| formula | symmetry | case | theory | calculated E_LUMO − E_HOMO [eV] |
|---|---|---|---|---|
| hexagonal lithium phosphide | P63/mmc, hexagonal | Ge-on-P substitution, 25% Ge doping, +2% biaxial strain in the (0001) plane | optB88-vdW | 0.000 |